- GeSi3 in P-4m2, Sc on Ge's site, an ordered alloy: r2SCAN meta-GGA closest scandium–silicon distance, charge state +1 2.56 Å, off-center distance of the Sc dopant, charge state +1 1.65 Å, closest scandium–silicon distance, charge state 0 2.60 Å, off-center distance of the Sc dopant, charge state 0 0.38 Å, closest scandium–silicon distance, charge state -1 2.59 Å, off-center distance of the Sc dopant, charge state -1 0.09 Å